DFT results

r2SCAN meta-GGA predicts that ZrTiGe4 (No. 22) ((1,1) superlattice) has a mean Zr–neighbor distance (10 nearest neighbors) of 2.857 angstrom.